Calculations on GeSe (space group P63/mmc) (at 1 GPa) with DFT (LDA) yield a N(E) within ~0.2 eV of E$_{F}$ of 0.156 states/eV per atom and an average Fermi velocity of 6.360 10⁵ m/s. Calculations on BaLaSn$_{2}$O$_{6}$ (space group P4/mmm) with PET-OMat-S (machine-learned potential) (remark: without LO-TO splitting) yield a maximum zone-center phonon frequency (no LO-TO splitting) of 597 cm^-1. Calculations on Cu$_{2}$MnSiSSe$_{3}$ (space group Cm) (cell parameters taken from Cu$_{2}$CdSiSSe$_{3}$) with DFT (r2SCAN) yield a compression modulus of 60 GPa. With PBEsol+DMFT, we obtain for BaScCoO6 (space group P312) a theoretical E$_{g}$ of 0.00 eV. Calculations on AgAlZr2O6 (space group Pmm2) with DFT-PBEsol (remark: doubtful) yield a m$_{h}$* (harmonic average over directions) of 3.015 mₑ. With DFT (r2SCAN), we obtain for Sc$_{2}$Cu (space group I4/mmm) a formation energy of -0.16 eV/atom. With hybrid DFT (HSE06), we obtain for Rb$_{4}$K$_{8}$SbAsBi$_{2}$ (space group Imm2) a theoretical E$_{g}$ of 0.46 eV. Calculations on CmSe$_{2}$ (space group Fm-3m) with rMS-RPBEl yield a volume of 27.0 Å3/atom. With DFT (r2SCAN), we obtain for ZrAuSn (space group Pnma) a volume of 20.8 Å3/atom. With HSEsol+SOC, we obtain for Fr2ZnCdAs2 (space group P-6m2) a volume of 32.8 Å3/atom. Calculations on RhCuF$_{6}$ (space group C2/m) (C2/m-type order, 33% pairs of dissimilar atoms) with hybrid DFT (HSE06) yield a magnetic moment of 0.25 μB per atom. With DFT (r2SCAN), we obtain for inverse perovskite Sr$_{3}$GeO (space group Pnma) (+1.5% biaxial strain in (001), no Poisson relaxation) a m$_{h}$* (harmonic average over directions) of 0.227 mₑ, an E(ε) − E(0) of 3.723 meV/atom and a mean in-plane stress σ$_{∥}$ (positive = tensile) of 1.592 GPa. With DFT-PBEsol, we obtain for Ni$_{2}$Se$_{3}$ (space group R-3) a N(E) within ~0.2 eV of E$_{F}$ of 0.559 states/eV per atom. With DFT (r2SCAN), we obtain for WAlO$_{4}$ (space group Immm) (at p = 5 GPa) a theoretical E$_{g}$ of 0.00 eV. With TASK, we obtain for ZnSiO$_{3}$ (space group Pnma) a m$_{e}$* of 0.37 mₑ. With GAM, we obtain for TiSi3NbC5 (space group P3m1) a formation energy of 0.25 eV/atom. With hybrid DFT (HSE06), we obtain for HfZrAg$_{8}$ (space group C2/m) (+2.4% [100] uniaxial strain) a theoretical E$_{g}$ of 0.00 eV. With MS-B86bl, we obtain for Ta$_{3}$NbW$_{2}$Ru$_{2}$ (space group Pmm2) a theoretical E$_{g}$ of 0.00 eV. With r2SCAN+rVV10, we obtain for NbSn3S2Se6 (space group P2/m) a formation energy of -0.56 eV/atom. With DFT (r2SCAN), we obtain for Mn$_{4}$Co$_{2}$GaSi (space group P-4m2) a theoretical E$_{g}$ of 0.00 eV. Calculations on VCu$_{3}$ (space group P6$_{3}$/mmc) with MACE-MPA-0 (machine-learned potential) (remark: not the ground state) yield a shear modulus (VRH average) of 48.26 GPa, an E$_{Hill}$ of 129.0 GPa, a ΔE relative to P4/mmm of 101.5 meV/atom, a Poisson's ratio (Voigt–Reuss–Hill average) of 0.336, a longitudinal sound speed in the polycrystalline material of 4.976 km s⁻¹ and a transverse elastic wave velocity in the polycrystal of 2.473 km s⁻¹. With DFT (r2SCAN), we obtain for Pt$_{2}$AgAuGa$_{4}$ (space group Pm) a N(E) within ~0.2 eV of E$_{F}$ of 0.254 states/eV per atom. Calculations on ZrTa$_{2}$Ti$_{3}$Ge$_{2}$Si (space group Amm2) with MACE-MPA-0 (machine-learned potential) (remark: without LO-TO splitting) yield a maximum zone-center phonon frequency (no LO-TO splitting) of 420 cm^-1. Calculations on TiRhCu$_{4}$ (space group F-43m) with SevenNet-l3i5 (machine-learned potential) yield a volume of 12.8 Å3/atom.